Simulation summary

LaYNiS₅ (C2/m, monoclinic), spin polarization neglected by r2SCAN+rVV10 -> formation energy per atom -1.6 eV atom⁻¹
V₅O₆ (C2/m, monoclinic) by r2SCAN -> formation energy per atom -2.5 eV atom⁻¹